Within HSE06 (partly with r2SCAN force constants) + T-matrix and Boltzmann transport, the nitrogen interstitial (N(i)) in zinc-blende indium phosphide [F-43m] (charge 0, 1 unpaired e⁻, defect conc. 1E20/cm³) (remark: the same calculation in r2SCAN missed its lab check; leaves out scattering by the defect's spin or reorientation; from a small supercell, whose images affect the defect strongly; rough, as an atom is too loosely held to be harmonic) is found to have a mean phonon-defect scattering rate from the force-constant change alone (0.5 THz) of 0.067 ns⁻¹, a mean phonon-defect scattering rate from the force-constant change alone (1 THz) of 1.8 ns⁻¹, a mean phonon-defect scattering rate from the force-constant change alone (1.5 THz) of 49 ns⁻¹, a mean phonon-defect scattering rate from the force-constant change alone (2 THz) of 48 ns⁻¹ and a mean phonon-defect scattering rate from the force-constant change alone (3 THz) of 53 ns⁻¹.
Pd on Ti's site in rutile TiO2 [P42/mnm] (net spin 1 μB at charge -1 and 2 μB at charge -2) was studied in HSE (remark: a lower electronic state was found; depends on the cell's size; the host also self-traps holes; such barriers missed their lab check, and real ones can be far lower), where its Marcus capture barrier (hole capture at charge -2) equals 0.18 eV.
Within RPBE, Mn substituting for Co at the B20 CoSi(001)/Ti-terminated TiN(111) coincidence interface (area per solute 1.15 nm², supercell with 6:15 surface cells, rotation angle 0°, in-plane strains in TiN of 1.5% and -2.4%) (remark: not checked against measurements; an idealized interface, with no sites tried inside the TiN; the interface was relaxed in a higher electronic state) is found to have a segregation energy from a substitutional site in bulk CoSi (negative if bound) (most stable site) of -0.40 eV.
Within HSE, F on O's site next to Li on Ga's site in β-Ga2O3 [C2/m] (charge 0, spin 1/2, on the Ga site with 4 O at a mean 1.84 Å and the O site with 3 Ga at a mean 1.91 Å, about C1 symmetry, nucleus: Ga with 4 O at 1.83 to 1.86 Å, 3.33 Å from the atom with the most spin) (remark: the isotropic part lacks core polarization) is found to have a principal ⁶⁹Ga hyperfine value (smallest in size) of -13.4 MHz, a principal ⁶⁹Ga hyperfine value (middle in size) of -14.7 MHz and a principal ⁶⁹Ga hyperfine value (largest in size) of -14.9 MHz.
F on O's site next to Ti on Hf's site in HfZrO4 [Pc] (polar orthorhombic phase, Hf and Zr in alternate (001) planes, charge 0, spin 1/2, on the O site with 2 Hf and 1 Zr at a mean 2.11 Å, about C1 symmetry, nucleus: Hf with 7 O at 2.02 to 2.29 Å, 3.72 Å from the atom with the most spin) was studied in r2SCAN on HSE06 geometries, where its net spin on the atom (in its Voronoi cell) equals 0.003 electrons.
Within DD-RSH-CAM, a potassium dopant on a gallium site (KGa) in CuAu-ordered Ga0.5Al0.5As (alloy with an ordered atomic arrangement) (remark: this charge state isn't settled) is found to have a distance from the K atom to its nearest neighbour, As (charge +2) of 2.96 Å, a displacement of the K atom from the lattice site (charge +2) of 0.95 Å, a distance from the K atom to its nearest neighbour, As (charge 0) of 2.86 Å, a displacement of the K atom from the lattice site (charge 0) of 1.06 Å, a distance from the K atom to its nearest neighbour, As (charge -1) of 2.86 Å and a displacement of the K atom from the lattice site (charge -1) of 0.94 Å.
Within RPBE//rev-vdW-DF2, the reaction Cu(P(CH3)3)(acac)(g) + [AlCl3]2(g) + 2 H2(g) → CuAl(s) + Al(acac)Cl2(g) + P(CH3)3(g) + 4 HCl(g) (acac: acetylacetonate) (remark: this method missed its lab check, putting depositions too far uphill) is found to have an electronic reaction energy of 2.12 eV, a reaction free energy with each gas at 1 bar (200 °C) of 0.76 eV, a reaction free energy with each gas at 1 bar (300 °C) of 0.49 eV and a reaction free energy with each gas at 1 bar (400 °C) of 0.22 eV.
Cl on the Cu site at the metastable symmetric Σ5 [001] tilt boundary with (310) boundary plane in θ-CuAl2 (1 solute atom per 0.91 nm²) was studied in r²SCAN (remark: not checked against measurements; a lower structure may exist; may depend strongly on the coverage), where its free-surface segregation energy from its most stable form, off the lattice sites beside an empty Cu site, in bulk CuAl2 (negative if bound) (solute at its most stable site on either fracture surface) equals -4.01 eV.
Within ωB97M-V//ωB97X-D3(BJ), the gas-phase dissociation W(CO)5(thf)⁻ (in loosely held pieces) → W(CO)5⁻ + THF (thf: tetrahydrofuran) (remark: not checked against measurements) is found to have a dissociation energy at 0 K of 0.26 eV.
Within PBEsol ΔSCF on r2SCAN+rVV10 geometries, a Si atom (bonded to 2 H and 2 N, and to 2 Cu of the surface) of intact adsorbed SiH2(NHtBu)2 on pristine copper (111) substrate (adsorbed at an areal density of 0.67/nm²) (remark: its lab check passed, but had no case like this) is found to have a core-level Si 2p3/2 binding energy (from the Fermi level, calibrated to one measured line) of 100.83 eV.
The etch step (*Ge)GeH2Cl + H(g) → *Ge• + GeH3Cl(g) (H• breaking the last Ge-Ge back bond) on Ge(111):H with one H per top Ge (lateral cell area of 1.25 nm²) was studied in r2SCAN+rVV10, where its Ge-H distance at the transition state (a bond that the reaction forms) equals 2.00 Å, its Ge-Ge distance at the transition state (a bond that the reaction breaks) equals 2.48 Å and its lower bound on the transition state's imaginary frequency equals 432 cm-1.
Within r2SCAN+rVV10, the band of the antisymmetric C-H stretch of CH3 bonded to Si (5 modes per cell) at the reacting site after the step SiMe3Cl → SiMe3* + Cl* on clean α-Al2O3(0001) surface (lateral cell size 1.4 nm²) (remark: such values missed their lab check in r2SCAN+rVV10; other bonds also changed, which the equation doesn't show; the product may have lower forms) is found to have a harmonic wavenumber of the band's lowest mode of 3074 cm-1, a harmonic wavenumber of the band's highest mode of 3149 cm-1, a harmonic wavenumber (as seen by a field normal to the surface) of 3081 cm-1 and a harmonic wavenumber (as seen by a field parallel to the surface) of 3114 cm-1.